DFT results

[ωB97M-V//r2SCAN+rVV10] α-cristobalite SiO2(101) with 4.9 NH2 per nm², (dimethylamino)trimethylsilane adsorbed, 1.63 nm² cell (remark: not checked against measurements; the slab has a lower form; the surface is metastable, as it has a lower form): molecular adsorption energy (negative if bound) = -0.68 eV
[rev-vdW-DF2//r2SCAN+rVV10] pristine W(110), MoCl5 adsorbed on a full inhibitor layer of HCOOH (bound by HCOOH → CHO2* + ½ H2; 7.4 per nm²), less one molecule per cell,, slab cell with a surface area of 1.48 nm² (remark: not checked against measurements): molecular adsorption energy (negative if bound) = -1.76 eV